Calculated properties

TiMnTe4 (P-3m1), under +0.75% shear between [11-20] and [0001]
functional: r2SCAN+rVV10
remark: without LO-TO splitting
highest optical phonon frequency at Γ: 271 cm-1

B8 MgTe, -3% isotropic strain within the (11-20) plane
functional: AM05
minimum optical phonon frequency ω_min at the Γ point (imaginary modes negative): 100.6 cm-1
mean clamped-ion dielectric constant: 9.072
polarization-averaged long-wavelength refractive index: 3.012

Sc2Au3Ag (P4mm)
functional: SCAN+rVV10
calculated bandgap: 0.00 eV

CuPdP (P4/nmm)
functional: HSE
calculated bandgap: 0.00 eV

LiHgSeI (R3m)
functional: HSE
calculated lowest direct bandgap: 0.924 eV
hole effective mass (harmonic mean over directions): 0.200 m_e

CsScTe2 (P6_3/mmc)
functional: GGA-PBEsol
minimum optical phonon frequency ω_min at the Γ point (imaginary modes negative): 31.85 cm-1

Mo3N (R-3c)
functional: HSE
cell volume per atom: 12.9 Å^3/atom

LuScTe2BrCl (Pmm2), +1.5% biaxial strain in the (001) plane
functional: rVV10
minimum optical phonon frequency ω_min at the Γ point (imaginary modes negative): 48.15 cm-1

cubic Nb3Sn, ε_[111] = -2%, uniaxial
functional: r²SCAN
remark: doubtful
energy relative to the unstrained structure: 1.284 meV atom⁻¹

MgCu2GeSe4 (I-42m)
functional: HSE
electron band mass: 0.15 m_e

Ti3TaIn2 (P4/mmm)
functional: LDA
near-Fermi-level density of states (DOS, window half-width ≈ 0.2 eV): 0.748 states/eV per atom

NbAsS (Immm), ε_[001] = -3%, uniaxial
functional: GGA-PBEsol
remark: without LO-TO splitting
highest optical phonon frequency at Γ: 325 cm-1

Ni2AuZn (C2/m)
functional: HSE
remark: doubtful: the cell isn't fully relaxed
cell volume per atom: 13.7 Å^3/atom

GaAl2N3 (Imm2)
functional: LDA
cell volume per atom: 10.7 Å^3/atom

Ba2CdCaSe4 (P2/m)
functional: AM05
ΔE_f: -1.58 eV per atom

Mg2GeO4 (Fd-3m)
functional: r²SCAN
minimum optical phonon frequency ω_min at the Γ point (imaginary modes negative): 212.4 cm-1